{"compound": "In4GaAsSb4", "space_group": "R-3m", "method": "LAK", "remark": "doubtful: it includes the strain energy of another functional's geometry", "formation energy [eV per atom]": 0.0}
{"compound": "HfMn", "space_group": "Pm-3m", "method": "GGA-PBE", "formation energy [eV per atom]": -0.2}
{"compound": "MgCd4ZnS6", "space_group": "P3m1", "method": "PW91", "remark": "doubtful: it includes the strain energy of another functional's geometry", "formation energy [eV per atom]": -0.8}
{"compound": "MnFeCo", "space_group": "P3m1", "method": "GGA-PBEsol", "formation energy [eV per atom]": 0.0}